At the DFT-PBEsol level, the (11-20) surface of Cu6Zn (space group R-3m) (5.1 Å film) shows a surface energy σ of 1.75 J/m2. At the WC level, the (110) surface of VNbO4 (space group I41md) (9.4 Å film) (remark: doubtful: it includes the strain energy of another functional's geometry) shows a surface energy σ of 1.19 J/m2.